{"compound": "bare TiN(100) slab", "system": "H2 adsorbed on a full inhibitor layer of CF3COOH (bound by CF3COOH → C2O2F3* + ½ H2; 5.6 per nm²), surface cell area 1.78 nm²", "method": "r2SCAN+rVV10", "remark": "this method missed its lab check on layers' densities and losses", "molecular adsorption energy (negative if bound) [eV]": -0.03}
{"compound": "dried amorphous SiO2 with 1.4 × 10¹⁴ free OH/cm² and strained, exposed surface Si", "system": "HfCl4 adsorbed on a full inhibitor layer of (dimethylamino)trimethylsilane (bound by SiMe3(NMe2) → SiC3H9* + C2H6N*; 0.7 per nm²), surface cell area 1.45 nm²", "method": "HSE06-D3(BJ)//r2SCAN+rVV10", "remark": "not checked against measurements; one patch of a glass that a learned potential made; the slab has a lower form", "molecular adsorption energy (negative if bound) [eV]": -1.07}
{"compound": "(0001)-oriented Ru with a (2×2) superstructure of hcp-bound O (one O per four surface Ru atoms)", "system": "tetrakis(tert-butoxo)hafnium adsorbed, surface cell area 1.76 nm²", "method": "optB88-vdW//r2SCAN+rVV10", "remark": "not checked against measurements; includes a rearrangement of the surface", "molecular adsorption energy (negative if bound) [eV]": -1.85}
{"compound": "bare W(110)", "system": "HfCl4 adsorbed on a full inhibitor layer of (dimethylamino)dimethyl(3,3,3-trifluoropropyl)silane (bound by SiMe2(C2H4CF3)(NMe2) → SiC6H13NF3* + CH3*; 1.3 per nm²), 1.48 nm² cell", "method": "r2SCAN+rVV10", "remark": "not checked against measurements; the inhibitors move aside, over an unknown barrier", "molecular adsorption energy (negative if bound) [eV]": -1.91}
{"compound": "pristine Cu(111)", "system": "bis(ethylcyclopentadienyl)ruthenium adsorbed on a full inhibitor layer of 1,2-ethanedithiol (bound by ethanedithiol → C2H5S2* + ½ H2; 6.1 per nm²), less one molecule per cell,, surface cell area 1.48 nm²", "method": "optB88-vdW//r2SCAN+rVV10", "remark": "not checked against measurements; the reference layer relaxed to a lower form", "molecular adsorption energy (negative if bound) [eV]": -1.05}
{"compound": "amorphous HfO2 with 6.7 OH per nm²", "system": "tricarbonyl(trimethylenemethane)ruthenium adsorbed on a full inhibitor layer of butanethiol (bound by BuSH + OH* → C4H9S* + H2O; 3.3 per nm²), less one molecule per cell,, 1.19 nm² cell", "method": "rev-vdW-DF2//r2SCAN+rVV10", "remark": "not checked against measurements; one patch of a glass that a learned potential made", "molecular adsorption energy (negative if bound) [eV]": -0.59}